Computed values

compound	space group	case	theory	remark	result
FeRu3Ga12	Amm2	+3.6% biaxial strain in the (001) plane, other dimensions held	DFT-r2SCAN	without LO-TO splitting	highest zone-center phonon 313 cm-1
InGaNAs	R3m	-3% biaxial strain in the (0001) plane, other dimensions held	DFT-PBEsol	without LO-TO splitting	highest zone-center phonon 579 cm-1
ZnScSe2	R-3m	on the lattice of MgScSe2	DFT-HSE06	-	lowest optical phonon at the zone centre (negative if imaginary) 77.55 cm⁻¹
CaCdO2	R-3m	-	DFT-r2SCAN	-	electron effective mass 0.31 m_e
ZnTlAlSe3Te	P1	-	r2SCAN0	-	calculated band gap 2.08 eV
HfPdCoSi2	I-4m2	-	PET-OMat-S (machine-learned potential)	-	formation energy -0.68 eV/atom
Sm3CoSn	Pm-3m	-	DFT-PBEsol	doubtful	density 7.853 g/cm³; mean distance to the nearest neighbour 2.763 Å; lattice constant a 5.104 Å; mean distance from the Sm site to its 2 nearest neighbours 2.552 Å
ordered Mg0.25Cd0.25Hg0.5Te	P-42m	-	PET-OMAD-S+D3(BJ) (machine-learned potential)	-	volume 32.9 Å³/atom
HfTa2Nb3N6	P-6m2	-	DFT-HSE06	-	volume 10.6 Å³/atom
monoclinic Ag2CO3	-	at 12 GPa	DFT-r2SCAN	-	elastic Debye temperature 303.6 K
Al6PSb5	P3m1	-	DFT-PBEsol	-	bulk modulus 57 GPa
LiTiNO	Pmmn	-	BLYP	doubtful	hole mass (harmonic mean over directions) 0.375 m_e
TeSePtS6	Cm	-	HSE06+D3(BJ)	doubtful: the cell and its end members may not have kept one structure	energy of mixing from Te2PtS6 and Se2PtS6 in the C2/m structure 13.60 meV/atom
ordered HgS0.25Te0.75	R3m	-	Stillinger-Weber (force field)	-	volume 31.3 Å³/atom
InVO4	I41/amd	-	DFT-r2SCAN	-	formation energy -2.22 eV/atom
GeTe2	P-3m1	-	optB88-vdW	-	lowest optical phonon at the zone centre (negative if imaginary) 102.9 cm⁻¹
MnRh2	C2/m	-	DFT-HSE06	not the ground state	magnetic moment 1.36 μB/atom
FeGa2Si	P63/mmc	-2.4% biaxial strain in the (0001) plane	DFT-HSE06	-	density of states within about 0.2 eV of the Fermi level 0.278 states/eV per atom; energy relative to the unstrained cell 20.66 meV/atom; mean in-plane stress, positive in tension -11.01 GPa
Ti4WGa3	P4/mmm	-	PET-OMat-S (machine-learned potential)	-	lowest optical phonon at the zone centre (negative if imaginary) 79.38 cm⁻¹
Ba3La	Fm-3m	-	DFT-r2SCAN	-	resistivity at 300 K 51.0 μΩ cm
Ca2Ga4SO7	R3m	-	DFT-PBEsol	-	lowest optical phonon at the zone centre (negative if imaginary) 63.24 cm⁻¹; mean electronic relative permittivity 4.561; long-wavelength refractive index (mean over directions) 2.136; birefringence (extraordinary less ordinary index) 0.031
Ga2Se2Te	C2/m	-	rev-vdW-DF2	-	density of states within about 0.4 eV of the Fermi level 0.515 states/eV per atom
RbMgBiCl6	P312	-	DFT-r2SCAN	-	volume 32.4 Å³/atom
AuRhCu2	P4/mmm	-	vdW-DF-cx	-	formation energy 0.05 eV/atom
NaIrS2	R-3m	-	DFT-r2SCAN	-	volume 17.8 Å³/atom
Ca5OSe4	I-4m2	-	MACE-MPA-0+D3(BJ) (machine-learned potential)	-	lowest optical phonon at the zone centre (negative if imaginary) 19.69 cm⁻¹
BaPtS	P63/mmc	-	mTASK	-	density of states within about 0.2 eV of the Fermi level 0.047 states/eV per atom
Y4AsBiSb2	Cmmm	-2.4% biaxial strain in the (001) plane	DFT-PBEsol	-	volume 26.9 Å³/atom
ordered ZrS0.5Se1.25Te0.25	P3m1	-	rVV10	without LO-TO splitting	highest zone-center phonon 294 cm-1
Sr2Cd2SiGe	P4mm	-	PET-MAD-S 1.6 (machine-learned potential)	-	bulk modulus 48 GPa
ordered Hg0.2Cd0.8Se0.2Te0.8	R3m	-	PET-OMAD-S+D3(BJ) (machine-learned potential)	-	lowest optical phonon at the zone centre (negative if imaginary) 13.34 cm⁻¹
InAl2NAs2	P3m1	-	PET-OMAD-S (machine-learned potential)	-	lowest optical phonon at the zone centre (negative if imaginary) 46.08 cm⁻¹